| compound | symmetry | case | theory | magnetic moment [Bohr magnetons per atom] |
|---|---|---|---|---|
| CoNiCu3(110) surface | I4mm, No. 107 | 7.0 Å thick film | DFT-PBEsol | 0.4 |
| ZrFeNiSi2(100) surface | I-4m2, No. 119 | 5.6 Å thick film | DFT-HSE06 | 0.5 |
| corundum-type divanadium trioxide(11-20) surface | R-3c, No. 167 | 9.5 Å thick film | DFT-PBEsol | 0.4 |
| RbMnVCl6(11-20) surface | P312, No. 149 | 9.5 Å thick film | DFT (LDA) | 0.8 |
| K2MnH6 | Fm-3m | - | DFT-PBEsol | 0.3 |
| Co2Pt2Ni3(100) surface | C2/m, No. 12 | 8.0 Å thick film | DFT-r2SCAN | 1.0 |
| Fe2Pd3Ni | - | (100) thin film, film thickness ca. 12 Å, Miller indices {112} referred to the underlying tetragonal lattice | DFT-PBEsol | 1.3 |
| W2Fe3P | P63/mmc | (10-10) surface, 4.1 Å film | DFT-HSE06 | 1.4 |